DFT results

| compound | space group | case | functional | formation energy [eV atom⁻¹] |
|---|---|---|---|---|
| MnFe₂Ga₃ | Cmmm | ISPIN = 1 | r²SCAN | 0.28 |